Computed values

strontium fluoride (SrF2) (Fm-3m, No. 225), cubic fluorite, shear plane (001), shear direction [110], all other σ_ij = 0 by RPBE → shear component of the Cauchy stress at an imposed shear strain of 21% 3.55 GPa
titanium nitride (TiN) (Fm-3m, No. 225), shear plane (111), shear direction [1-10], remaining stresses zero by DFT (PBEsol) (remark: past the first instability in r2SCAN) → shear component of the Cauchy stress at an imposed shear strain of 21% 34.8 GPa, shear component of the Cauchy stress at an imposed shear strain of 24.5% 36.1 GPa, shear component of the Cauchy stress at an imposed shear strain of 28% 36.0 GPa, shear component of the Cauchy stress at an imposed shear strain of 31.5% 34.1 GPa
SnO2 (P42/mnm), rutile-type structure, in shear on (001) along [010], other stresses relaxed by RPBE → shear component of the Cauchy stress at an imposed shear strain of 1.4% 1.13 GPa, shear component of the Cauchy stress at an imposed shear strain of 3.5% 2.82 GPa, shear component of the Cauchy stress at an imposed shear strain of 7% 5.55 GPa, shear component of the Cauchy stress at an imposed shear strain of 10.5% 8.17 GPa, shear component of the Cauchy stress at an imposed shear strain of 14% 10.6 GPa, shear component of the Cauchy stress at an imposed shear strain of 17.5% 12.8 GPa
zinc sulfide (ZnS) (F-43m, No. 216), shear plane (111), shear direction [11-2], remaining stresses zero by RPBE → shear component of the Cauchy stress at an imposed shear strain of 42% 5.22 GPa, shear component of the Cauchy stress at an imposed shear strain of 45.5% 5.42 GPa, shear component of the Cauchy stress at an imposed shear strain of 49% 5.60 GPa, shear component of the Cauchy stress at an imposed shear strain of 51.2% 5.67 GPa, shear component of the Cauchy stress at an imposed shear strain of 52.5% 5.70 GPa, shear component of the Cauchy stress at an imposed shear strain of 53.4% 5.61 GPa
InAs (F-43m), in shear on (111) along [11-2], other stresses relaxed by DFT (r2SCAN) → shear component of the Cauchy stress at an imposed shear strain of 1.4% 0.31 GPa, shear component of the Cauchy stress at an imposed shear strain of 3.5% 0.74 GPa, shear component of the Cauchy stress at an imposed shear strain of 7% 1.39 GPa, shear component of the Cauchy stress at an imposed shear strain of 10.5% 1.95 GPa, shear component of the Cauchy stress at an imposed shear strain of 14% 2.42 GPa, shear component of the Cauchy stress at an imposed shear strain of 17.5% 2.80 GPa
Ru2Al3 (I4/mmm, No. 139), Os2Al3-type, (010)[100] shear, other stress components relaxed by DFT (PBEsol) → shear component of the Cauchy stress at an imposed shear strain of 21% 22.2 GPa
In (I4/mmm), body-centred tetragonal structure, in shear on (011) along [100], other stresses relaxed by DFT (r2SCAN) (remark: in r2SCAN the structure is unstable, or nearly so, even before it's strained; so low a stress is rough, and there may be a later peak) → shear component of the Cauchy stress at an imposed shear strain of 1.4% 0.09 GPa, shear component of the Cauchy stress at an imposed shear strain of 3.5% 0.20 GPa, shear component of the Cauchy stress at an imposed shear strain of 5.2% 0.27 GPa, shear component of the Cauchy stress at an imposed shear strain of 6.1% 0.28 GPa, shear component of the Cauchy stress at an imposed shear strain of 7% 0.29 GPa, shear component of the Cauchy stress at an imposed shear strain of 7.4% 0.29 GPa
Cu6Sn5 (C2/c), η′-phase structure, axes b < c < a, β = 98°, in shear on (110) along [-110], other stresses relaxed by RPBE → shear component of the Cauchy stress at an imposed shear strain of 1.4% 0.44 GPa, shear component of the Cauchy stress at an imposed shear strain of 3.5% 1.08 GPa, shear component of the Cauchy stress at an imposed shear strain of 7% 2.14 GPa, shear component of the Cauchy stress at an imposed shear strain of 10.5% 3.13 GPa, shear component of the Cauchy stress at an imposed shear strain of 14% 3.92 GPa, shear component of the Cauchy stress at an imposed shear strain of 17.5% 4.46 GPa
beryllium telluride (BeTe) (F-43m, No. 216), shear plane (111), shear direction [-1-12], remaining stresses zero by DFT (PBEsol) → shear component of the Cauchy stress at an imposed shear strain of 1.4% 0.49 GPa, shear component of the Cauchy stress at an imposed shear strain of 3.5% 1.26 GPa, shear component of the Cauchy stress at an imposed shear strain of 7% 2.63 GPa, shear component of the Cauchy stress at an imposed shear strain of 10.5% 4.07 GPa, shear component of the Cauchy stress at an imposed shear strain of 14% 5.54 GPa, shear component of the Cauchy stress at an imposed shear strain of 17.5% 6.99 GPa
aluminum phosphide (AlP) (F-43m, No. 216), shear plane (111), shear direction [-1-12], remaining stresses zero by RPBE (remark: past the first instability in r2SCAN) → shear component of the Cauchy stress at an imposed shear strain of 28% 12.6 GPa, shear component of the Cauchy stress at an imposed shear strain of 31.5% 13.1 GPa, shear component of the Cauchy stress at an imposed shear strain of 33.2% 13.0 GPa, shear component of the Cauchy stress at an imposed shear strain of 35% 12.5 GPa
trinickel aluminide (Ni3Al) (Pm-3m, No. 221), L12, (111)[11-2] shear, remaining stress components relaxed to zero by DFT (r2SCAN) (remark: past the first instability in PBEsol) → shear component of the Cauchy stress at an imposed shear strain of 14% 5.58 GPa, shear component of the Cauchy stress at an imposed shear strain of 15.2% 5.62 GPa, shear component of the Cauchy stress at an imposed shear strain of 17.5% 5.50 GPa, shear component of the Cauchy stress at an imposed shear strain of 21% 4.92 GPa
vanadium nitride (VN) (Fm-3m, No. 225), shear plane (001), shear direction [110], remaining stresses zero by DFT (PBEsol) (remark: in r2SCAN the structure is unstable, or nearly so, even before it's strained) → shear component of the Cauchy stress at an imposed shear strain of 21% 20.7 GPa, shear component of the Cauchy stress at an imposed shear strain of 24.5% 23.9 GPa, shear component of the Cauchy stress at an imposed shear strain of 28% 27.3 GPa, shear component of the Cauchy stress at an imposed shear strain of 31.5% 30.5 GPa, shear component of the Cauchy stress at an imposed shear strain of 35% 33.1 GPa, shear component of the Cauchy stress at an imposed shear strain of 38.5% 34.3 GPa